{"formula": "BaCaNi2Si2", "sg": "P4mm, tetragonal", "xc": "HSE", "DOS near EF (about ±0.4 eV) [states/eV per atom]": 0.541}
{"formula": "RbCN5O2", "sg": "P1, triclinic", "case": "substitutional Na impurity at the Rb site, site fraction 1/4", "xc": "HSE", "computed largest Eg near the Fermi energy [eV]": 4.119, "computed E_LUMO − E_HOMO [eV]": 4.119}
{"formula": "Ti6CN2", "sg": "P4_2/mnm, tetragonal", "xc": "PET-MAD-S 1.6 (machine-learned potential)", "bulk modulus [GPa]": 194}
{"formula": "CaAu2Zn2Ga2", "sg": "R-3m, rhombohedral", "case": "substitutional Ag impurity at the Au site, x_Ag = 25%", "xc": "r²SCAN", "average distance from the impurity site to the 7 nearest atoms [Å]": 2.647}
{"formula": "Zr4GaSi", "sg": "I422, tetragonal", "case": "substitutional In impurity at the Ga site, site fraction 1/4", "xc": "r²SCAN", "a [Å]": 6.692, "c-axis length [Å]": 5.417, "average distance from the impurity site to the 10 nearest atoms [Å]": 2.894, "volumetric strain based on volume per atom [%]": 1.730}
{"formula": "(001)-oriented YbAuIn2 surface", "sg": "Cmcm, orthorhombic", "case": "7.5 Å slab", "xc": "r²SCAN", "vacuum work function [eV]": 4.06}
{"formula": "Ta3NbS8", "sg": "R-3m", "xc": "r2SCAN+D3(BJ)", "volume per atom [Å^3/atom]": 19.8}
{"formula": "La4GePTe2", "sg": "P2/m, monoclinic", "case": "substitutional Br impurity at the P site, site fraction 1/4", "xc": "SG4", "DOS near EF (about ±0.4 eV) [states/eV per atom]": 0.400}
{"formula": "(11-20)-oriented Mg4IrPtSi2 surface", "sg": "P-6m2, hexagonal", "case": "6.3 Å slab", "xc": "rMS-RPBEl", "remark": "doubtful: it includes the strain energy of another functional's geometry", "surface energy [J m-2]": 1.24}
{"formula": "Na9Ag3Sb4O16", "sg": "P2, monoclinic", "xc": "HISS", "computed band gap [eV]": 2.96}
{"formula": "HfRhNiZn", "sg": "I-4m2, tetragonal", "case": "substitutional Zr impurity at the Hf site, site fraction 1/8", "xc": "HISS", "DOS near EF (about ±0.4 eV) [states/eV per atom]": 0.271}
{"formula": "Fe3Ga", "sg": "Cmcm, orthorhombic", "xc": "r²SCAN", "total magnetic moment per atom [Bohr magnetons per atom]": 1.78}